{"compound": "ordered Hf0.5Ti0.5VO4", "space_group": "C222, No. 21", "method": "PBEsol", "remark": "doubtful: the cell and its end members may not have kept one structure", "energy of mixing from TiVO4 and HfVO4 in the I-4m2 structure [meV/atom]": 0.066}